First-principles data

We ran r²SCAN+rVV10 on Au(111)/Si-terminated Ti$_{3}$SiC$_{2}$(0001) and found that its work of separation W$_{sep}$ is 2.76 J m-2, its metal–substrate work of adhesion W$_{a}$ (not exceeding 2σ_metal) is 2.45 J m-2, its contact angle (CA) is 0 deg and its interfacial separation is 2.00 Å.
We ran r2SCAN on VH2 on 6H-SiC(0001) and found that its interfacial energy is 0.81 J m-2.
We ran r²SCAN+rVV10 with HSE06 band edges on Fm-3m Co2MnGe(100) on P4/nmm LaSF(001) (remark: this method failed a lab check: a barrier's change between two metals on one substrate) and found that its barrier height Φ$_{Bn}$ is -0.08 eV and its barrier height Φ$_{Bp}$ is 2.43 eV.
We ran r²SCAN+rVV10 with HSE06 band edges on a film of R-3 BiI$_{3}$(0001) on P6$_{3}$mc MgTe(10-10) and found that its VBO (BiI$_{3}$ − MgTe) is -1.35 eV.
We ran r²SCAN+rVV10 on P-3m1 CaCd$_{2}$P$_{2}$(10-11)/Pm-3m SrZrO$_{3}$(100) and found that its work of separation W$_{sep}$ is 1.23 J m-2, its minimum distance across the interface d$_{min}$ is 2.34 Å and its interface dipole is 1.28 eV.
When the AgTaO$_{3}$–La$_{0.5}$Y$_{0.5}$Al$_{0.5}$Sc$_{0.5}$O$_{3}$ heterointerface, coherently strained to (001)-oriented AgTaO$_{3}$ is calculated with a dielectric-dependent hybrid with spin–orbit coupling (remark: this method failed a lab check: barrier for electrons), the CBO (La$_{0.5}$Y$_{0.5}$Al$_{0.5}$Sc$_{0.5}$O$_{3}$ − AgTaO$_{3}$) is 2.612 eV.
We ran r²SCAN+rVV10 with HSE06 band edges on a film of R3m InSe(0001) on Fm-3m YN(100) and found that its VBO (InSe − YN) is -1.00 eV and its CBO (InSe − YN) is -0.94 eV.
When P6$_{3}$mc AlN(10-10)/P6$_{3}$/mmc Ru(10-10) is calculated with r²SCAN+rVV10 (remark: this method missed its lab check), the zero-frequency relative permittivity of the film in the normal direction is 7.88.